Calculated properties

According to r2SCAN, La2O2(CO3) (lanthanum oxycarbonate) [Cmcm] has a bulk modulus K of 115 GPa.
At the r2SCAN+rVV10 level, K2SnSb2 [Ibam] shows a bulk modulus K of 18 GPa.